Computed values

- orthorhombic Nb2WMo (space group Pmmm): vdW-DF2 transverse speed of sound in a polycrystal 2.509 km/s, elastic Debye temperature 320.9 K
- monoclinic TlMgGaI2Br4 (space group C2): PBEsol transverse speed of sound in a polycrystal 1.182 km/s, elastic Debye temperature 122.7 K
- CdBe3S3Se (space group Pmm2): PBEsol transverse speed of sound in a polycrystal 3.342 km/s, elastic Debye temperature 429.8 K
- monoclinic Zn4SnGeO8 (space group C2/m): MACE-MPA-0 (machine-learned potential) transverse speed of sound in a polycrystal 2.847 km/s, elastic Debye temperature 421.0 K